DFT results

| Crystal | Case | Functional | Remark | Isotropic part of the zinc-67 hyperfine coupling [MHz] | b(⁶⁷Zn) (hyperfine convention A∥ = a + 2b) [MHz] |
|---|---|---|---|---|---|
| ZnO (zinc monoxide) | complex formed by a missing O atom and a substitutional N impurity at the O site, charge +2, spin 1/2, about Cs symmetry, nucleus: Zn with 3 O at 1.95 to 1.97 Å and 1 N at 2.06 Å, 2.06 Å from the atom with the most spin, mean of 2 alike | PBEsol on HSE06 geometries | the isotropic part lacks core polarization | -4.90 | 6.77 |